DFT results

## a-HfO2/largely disordered Ti3Ni interface
r2SCAN results
remark: a learned potential made the glass
separated-electrode WF: 3.590 eV
unrelaxed work of separation: 4.351 J m-2

## GaSe(0001) (P6_3/mmc)/hexagonal ZnS(0001)A [4H polytype] heterojunction
r²SCAN+rVV10 with HSE06 band edges results
valence band offset of GaSe with respect to ZnS: 1.46 eV
conduction band offset of GaSe with respect to ZnS: -0.19 eV

## Rh(001) on BeO(10−10) (wurtzite structure)
r²SCAN+rVV10 results
equilibrium interfacial distance d0: 2.23 Å

## a-HfO2/Lu3Nb interface
r2SCAN results
remark: a learned potential made the glass; this method failed a lab check: effective work function on HfO₂
effective work function (EWF): 3.253 eV

## WC-type MoP(10-11)/monoclinic V2O5(001) interface
r²SCAN+rVV10 with HSE06 band edges results
remark: this method failed a lab check: a barrier's change between two metals on one substrate
Ec − EF at the interface: 0.32 eV
EF − Ev at the interface: 2.51 eV

## X1-La2SiO5(010)/rhombohedral Ba2PCl(0001) interface
r²SCAN+rVV10 results
work of separation W_sep: 0.61 J m-2
minimum atom–atom distance between film and substrate: 2.68 Å
interface dipole: -0.63 eV

## hexagonal C(0001)/hexagonal CdS(0001)A interface
r²SCAN+rVV10 results
remark: this method failed a lab check: work of separation
work of separation W_sep: 0.36 J m-2

## orthorhombic Sb2Se3(101)/β-BaCu4S3(011) heterojunction
r²SCAN+rVV10 with HSE06 band edges results
valence band offset of Sb2Se3 with respect to BaCu4S3: -0.89 eV
conduction band offset of Sb2Se3 with respect to BaCu4S3: -0.42 eV